Simulation summary

GeSnSe₄, 2D form by PBE+D3(BJ) → E_vac − E_CBM 5.7 eV
molybdenum ditelluride, 2D form by PBEsol → E_vac − E_CBM 3.7 eV